DFT-r2SCAN run on Sc3CuGa2AlGe2 (space group Amm2) finished: density of states within about 0.2 eV of the Fermi energy = 0.428 states/eV per atom
r2SCAN+D3(BJ)-ATM run on CaGa2S2Te2 (space group C2) finished: cell volume per atom = 28.5 Å3/atom
PET-MAD-S 1.6 (machine-learned potential) run on Pd3Cu (space group P6_3/mmc) finished: bulk modulus B = 170 GPa
DFT-HSE06 run on SnSi3 (space group Cm), +3% biaxial strain in the (001) plane finished: calculated Eg^dir = 1.075 eV, energy relative to the unstrained structure = 20.26 meV/atom, average in-plane stress (σxx + σyy)/2 (tensile > 0) = 4.478 GPa
PET-OMAD-S (machine-learned potential) run on CaRhN (space group P4_2/mmc) finished: cell volume per atom = 15.4 Å3/atom
DFT-PBEsol run on SrZnSeO5 (space group C2/c) (remark: without LO-TO splitting) finished: highest optical phonon frequency at Γ = 703 cm⁻¹
DFT-PBEsol run on zinc tin trioxide (space group Pnma) (remark: doubtful) finished: mean high-frequency relative permittivity = 5.161, n∞ (orientational average) = 2.272
rVV10 run on ordered ZrPtSe3.5Te0.5 (space group P3m1), uniaxially strained by +0.5% along [1-100] finished: lowest zone-centre optic mode frequency (negative when imaginary) = 19.89 cm⁻¹
DFT-HSE06 run on 9R perovskite barium metasilicate, -4.5% [1-100] uniaxial strain, lateral dimensions fixed finished: calculated bandgap energy = 5.94 eV
DFT-r2SCAN run on ordered InAl0.5Ga0.5BN3 (space group P1), P = 4.5 GPa finished: cell volume per atom = 10.9 Å3/atom
DFT-r2SCAN run on Li5NBr2 (space group Immm), [010]–[100] shear strain: +1.12% finished: lowest zone-centre optic mode frequency (negative when imaginary) = 81.49 cm⁻¹
DFT-HSE06 run on LaHf2CoIr (space group Cmcm) finished: cell volume per atom = 21.0 Å3/atom
DFT (LDA) run on Ti3AlN (space group P4/mbm), on the lattice of Ti3GaN finished: density of states within about 0.4 eV of the Fermi energy = 0.817 states/eV per atom
DFT-PBEsol run on Y2CuAl3 (space group Cm) finished: cell volume per atom = 19.8 Å3/atom
DFT-HSE06 run on chalcopyrite ZnSnN2 (space group I-42d), -0.5% biaxial strain in the (001) plane (remark: without LO-TO splitting) finished: highest optical phonon frequency at Γ = 691 cm⁻¹
DFT-r2SCAN run on CN (space group Pnnm), +2.4% biaxial strain in the (010) plane finished: energy relative to the unstrained structure = 21.44 meV/atom, average in-plane stress (σxx + σyy)/2 (tensile > 0) = 22.27 GPa
DFT-r2SCAN run on CdAl3N (space group Pm-3m), on the lattice of CdSc3N finished: density of states within about 0.2 eV of the Fermi energy = 0.573 states/eV per atom
DFT-PBEsol run on NbV2C2 (space group R-3m) finished: calculated bandgap energy = 0.00 eV
DFT-HSE06 run on Co2NiZnN (space group P4/mmm) finished: elastic constant C13 = 98.24 GPa, elastic constant C33 = 323.9 GPa, elastic constant C44 = 66.95 GPa, highest spin moment of any atom = 1.637 Bohr magnetons, polycrystalline Poisson's ratio ν (Hill average) = 0.312, longitudinal sound velocity vl (polycrystalline) = 5.804 km/s
HSE12s+SOC run on B19 TiPt (remark: without LO-TO splitting) finished: highest optical phonon frequency at Γ = 268 cm⁻¹
DFT-r2SCAN run on MgZn2S2Se (space group I-4m2), [110]–[001] shear strain: +2.25% finished: mean phonon thermal conductivity κph at a temperature of 300 K = 11.97 W m⁻¹ K⁻¹, lattice thermal conductivity perpendicular to the c axis at room temperature = 13.06 W m⁻¹ K⁻¹, mean κ_lat of the monoisotopic crystal at room temperature = 12.38 W m⁻¹ K⁻¹
DFT-r2SCAN run on CaCu2GaSi (space group I4mm) finished: c-axis resistivity–mean free path product = 9.526 10⁻¹⁶ Ω m²
DFT-HSE06 run on CaTi2Ir2 (space group I4/mmm), P = 5 GPa finished: lowest zone-centre optic mode frequency (negative when imaginary) = 114.3 cm⁻¹
PET-OMat-S (machine-learned potential) run on Nb2VW (space group Fm-3m) finished: lowest zone-centre optic mode frequency (negative when imaginary) = 157.8 cm⁻¹
DFT-HSE06 run on MgSnAs2 (space group Pna2_1) finished: calculated Eg^dir = 1.331 eV
DFT-r2SCAN run on magnesium sulphide (space group F-43m) finished: E_form = -1.66 eV per atom [observed: MgS (niningerite, Fm-3m): formation enthalpy -348 kJ/mol (298.15 K)]
DFT-r2SCAN run on MgAg2SnSe4 (space group P-42m) finished: E_form = -0.57 eV per atom
BEEF-vdW run on SrPdAlSi2 (space group I-4m2) finished: density of states within about 0.2 eV of the Fermi energy = 0.247 states/eV per atom
B1WC run on Ga6PAs5 (space group C222), with the lattice vectors of Al6PAs5 finished: calculated bandgap energy = 1.38 eV
DFT-PBEsol run on Cs2HgPbSe4 (space group I-4) finished: harmonic mean of the directional hole effective masses = 0.458 m_0
DFT-PBEsol run on Ca2CdTe3 (space group P-3m1) finished: E_form = -1.16 eV per atom
DFT-PBEsol run on GdMnFeSi2 (space group I-4m2) finished: magnetic moment per atom = 1.94 Bohr magnetons per atom